{"compound": "WPt3", "space_group": "I4/mmm", "system": "-2.25% biaxial strain in the (001) plane", "method": "PET-OMat-S (machine-learned potential)", "average volume per atom [Å³/atom]": 15.2}